DFT results

CaOF (space group C2/m) by HSE => elastic Debye temperature 525.8 K
CuTi2Te4 (space group C2/m, #12) by HSE => elastic Debye temperature 233.4 K